Calculated properties

We ran PBEsol on a thin film exposing the (111) face of Au3Cu (roughly 9 Å in thickness, outermost Au sites occupied by Hg) and found that its mean nearest-neighbour (NN) spacing is 2.724 angstrom, its distance between the outermost atomic planes is 7.678 angstrom and its nearest-neighbour distance from a substitution site to the rest of the slab is 2.855 angstrom.